Y2Sc2InN5(100) surface (C2/m, #12), slab thickness = 19.1 Å
functional: PBEsol
work function: 3.4 eV

FeTaSe4 (Cm, #8), freestanding sheet, 1 ML
functional: optB88-vdW
work function: 5.1 eV